When HfTiSi in I4/mmm is calculated with PBEsol, the minimum optical phonon frequency ω_min at the Γ point (imaginary modes negative) is 105.9 cm⁻¹.